Simulation summary

Calculations on rhombohedral Ag1 O3 Ta1 (R3̄c, #167) (+4.5% uniaxial deformation along [11̄00]) with DFT (PBEsol) (remark: doubtful) yield an orientationally averaged effective hole mass (harmonic average) of 1.585 mₑ.

With r2SCAN+D3(BJ), we obtain for trigonal Al1 In1 N1 Sb1 (P3m1, #156) (remark: doubtful) a Fermi-surface average of vF of 5.192 10⁵ m/s.